Calculated properties

When the (Mg_Si + Si_N) complex in β-Si3N4 (charge +3, on the N site with 3 Si at 1.73 to 1.74 Å, atom: Mg with 6 N at 2.24 to 2.82 Å and 2 Si at 2.89 Å, part of the defect) is calculated with HSE06 ΔSCF on r²SCAN geometries (remark: such values missed their lab check, which had only other elements; the frozen core may make Mg's shifts 10 to 20% too large), the Mg 2p core-level shift with respect to Mg_Si in the -2 charge state is 7.46 eV.
When the (In_Ga + Mg_Ga) complex in hexagonal GaN (charge -1, atom: Mg with 4 N at 2.02 to 2.04 Å, part of the defect) is calculated with PBEsol ΔSCF on r²SCAN geometries (remark: such values missed their lab check, which had only other elements; the frozen core may make Mg's shifts 10 to 20% too large), the Mg 2p core-level shift with respect to Mg_Ga in the -1 charge state is -0.04 eV.